Simulation summary

1. 4H-SiC (P63mc), C on Si's site next to F on C's site, 4H polytype, charge -1, on the C site with 4 Si at 1.88 to 1.90 Å and the Si site with 4 C at 1.89 to 1.90 Å, atom: C with 3 C at 1.61 to 1.62 Å, part of the defect: r2SCAN Bader charge of C (ground state) -0.28 e